We ran PBEsol ΔSCF on r²SCAN+rVV10 geometries on a C atom (bonded to 3 H and O) of intact adsorbed MeOH on bare AlN(10-10) (coverage 1.08 per nm²) (remark: its lab check passed, but had no case like this; at best metastable, as a reacted form is lower) and found that its C 1s BE (vs. E_vac of the adsorbate-free surface, one-point calibration to experiment) is 292.13 eV. We ran PBEsol on HSE06 geometries on the Ga(Si)–P(Si) complex in low quartz (O2Si) (charge -1, spin 1/2, about C1 symmetry, nucleus: O with 1 P at 1.54 Å and 1 Ga at 1.83 Å, 1.54 Å from the atom with the most spin) (remark: this charge is never the stable one) and found that its ¹⁷O hyperfine coupling (A_xx + A_yy + A_zz)/3 is -19.4 MHz, its anisotropic part b of the ¹⁷O hyperfine interaction (A∥ = a_iso + 2b) is -6.53 MHz, its quadrupolar coupling constant χ of oxygen-17 is -6.86 MHz and its local spin population from Voronoi analysis is 0.040 electrons.